Calculated properties

monoclinic GeSi5N8 (Pm, No. 6), +3.38% [001]/[010] shear strain
functional: DFT-PBE
mean nearest-neighbour (NN) spacing: 1.749 Å
minimum first-shell coordination distance d_min of Si: 1.724 Å
distance from Si to its farthest first-shell neighbor: 1.771 Å

orthorhombic PbAs2S4 (Pnma, No. 62), +1.5% biaxial strain parallel to (010), zero out-of-plane strain
functional: DFT-PBE
mean nearest-neighbour (NN) spacing: 2.419 Å
minimum first-shell coordination distance d_min of S: 2.280 Å
distance from S to its farthest first-shell neighbor: 2.519 Å